Calculated properties

TaV2MoS6 (space group R3) / DFT-LDA / DOS within ~0.2 eV of E_F 0.665 states/eV per atom / maximum site-projected spin moment 0.001 μ_B
Pb2GeSi (space group C2/m), on the lattice of Sn2GeSi / r²SCAN / DOS within ~0.2 eV of E_F 0.176 states/eV per atom
ordered CdS0.5Se0.5 (space group Amm2, no. 38) / rVV10 (remark: doubtful) / DOS within ~0.2 eV of E_F 0.057 states/eV per atom
Sr2NbSnO6 (space group I4/m, no. 87) / WC / DOS within ~0.2 eV of E_F 0.186 states/eV per atom
InGaNAs (space group R3m), -3% biaxial strain in the (0001) plane / GGA-PBE / DOS within ~0.2 eV of E_F 0.123 states/eV per atom / strain energy per atom 20.27 meV atom⁻¹ / half-trace of the in-plane stress tensor (compression negative) -5.635 GPa
CdZnTe2 (space group P4/mmm) / GGA-PBE / DOS within ~0.2 eV of E_F 0.477 states/eV per atom / mean Fermi velocity ⟨v_F⟩ 5.425 10⁵ m/s
SiC (space group P3m1, no. 156), at 1 GPa / rev-vdW-DF2 / DOS within ~0.2 eV of E_F 0.180 states/eV per atom
TaMoN2 (space group Pmm2, no. 25) / GGA-PBEsol / DOS within ~0.2 eV of E_F 0.393 states/eV per atom / mean Fermi velocity ⟨v_F⟩ 4.392 10⁵ m/s
C15 KBi2 / DFT-LDA (remark: doubtful: the k-mesh, or the interpolation on it, may be too coarse) / DOS within ~0.2 eV of E_F 0.616 states/eV per atom
Ba2CuWSe6 (space group I4/m, no. 87) / LAK / DOS within ~0.2 eV of E_F 0.535 states/eV per atom
PdNi3Ge2Si2 (space group Pm, no. 6), at 7.5 GPa / GGA-PBE / DOS within ~0.2 eV of E_F 0.273 states/eV per atom
Sn2Pb5Si (space group R3m, no. 160) / SCAN / DOS within ~0.2 eV of E_F 0.200 states/eV per atom
PtNi2Si6 (space group I4/mmm, no. 139), at 4.5 GPa / revTPSS / DOS within ~0.2 eV of E_F 0.286 states/eV per atom
VTi3Si4 (space group Pmmm, no. 47), +0.5% biaxial strain in the (001) plane / GGA-PBE / DOS within ~0.2 eV of E_F 0.636 states/eV per atom
LaRu2Si2 (space group I4/mmm) / r²SCAN / DOS within ~0.2 eV of E_F 0.400 states/eV per atom
HfVSe4 (space group C2/m, no. 12) / r²SCAN+rVV10 / DOS within ~0.2 eV of E_F 0.321 states/eV per atom / degree of spin polarisation around E_F 59.63 % / maximum site-projected spin moment 1.459 μ_B
CrNb3N4 (space group R-3m) / GGA-PBE (remark: doubtful) / DOS within ~0.2 eV of E_F 0.491 states/eV per atom
ZrN (space group P63/mmc, no. 194) / RPBE / DOS within ~0.2 eV of E_F 0.279 states/eV per atom
HfMoCN (space group R3m, no. 160) / SCAN / DOS within ~0.2 eV of E_F 0.375 states/eV per atom / mean Fermi velocity ⟨v_F⟩ 5.278 10⁵ m/s
NaGa4 (space group I4/mmm), -1.2% biaxial strain in the (001) plane / GGA-PBEsol / DOS within ~0.2 eV of E_F 0.201 states/eV per atom / strain energy per atom 1.832 meV atom⁻¹ / half-trace of the in-plane stress tensor (compression negative) -1.285 GPa
ordered Ta0.5Nb0.5N (space group C2/m, no. 12) / rSCAN / DOS within ~0.2 eV of E_F 0.338 states/eV per atom
SrNi2Ag3 (space group P6/mmm, no. 191), -1% biaxial strain in the (0001) plane / r²SCAN (remark: doubtful) / DOS within ~0.2 eV of E_F 0.484 states/eV per atom
SrHf7 (space group Pmm2, no. 25), +1.5% biaxial strain in the (001) plane / BLYP / DOS within ~0.2 eV of E_F 0.958 states/eV per atom / strain energy per atom 4.929 meV atom⁻¹ / half-trace of the in-plane stress tensor (compression negative) 2.132 GPa
ScTe (space group P63/mmc, no. 194), +1.5% uniaxial strain along [11-20] / GGA-PBEsol / DOS within ~0.2 eV of E_F 0.519 states/eV per atom / strain energy per atom 0.934 meV atom⁻¹ / longitudinal stress in uniaxial tension (+) or compression (−) 0.847 GPa
Ge2VSbTe5 (space group P3m1, no. 156), -2.25% biaxial strain in the (0001) plane / rev-vdW-DF2 / DOS within ~0.2 eV of E_F 0.471 states/eV per atom / degree of spin polarisation around E_F 91.28 % / maximum site-projected spin moment 2.079 μ_B / strain energy per atom 7.613 meV atom⁻¹ / half-trace of the in-plane stress tensor (compression negative) -1.903 GPa
ZrWTi2N4 (space group P-3m1, no. 164) / GGA-PBEsol / DOS within ~0.2 eV of E_F 0.543 states/eV per atom
HfZrTi2Si4 (space group Pmmm, no. 47), at 3 GPa / r²SCAN / DOS within ~0.2 eV of E_F 0.469 states/eV per atom
Cd2Au2O5 (space group P-3m1, no. 164) / DFT-LDA / DOS within ~0.2 eV of E_F 0.578 states/eV per atom
TiPtS2Se2 (space group P-3m1, no. 164), +2% biaxial strain in the (0001) plane / rev-vdW-DF2 (remark: doubtful) / DOS within ~0.2 eV of E_F 0.349 states/eV per atom
TaZrS4 (space group P-6m2) / rVV10 / DOS within ~0.2 eV of E_F 0.465 states/eV per atom
W3Pt (space group Pm-3m, no. 221), on the lattice of Ni3Pt / LAK / DOS within ~0.2 eV of E_F 0.505 states/eV per atom / mean Fermi velocity ⟨v_F⟩ 8.786 10⁵ m/s
Ti (space group Im-3m) / GGA-PBE / DOS within ~0.2 eV of E_F 2.305 states/eV per atom / mean Fermi velocity ⟨v_F⟩ 2.968 10⁵ m/s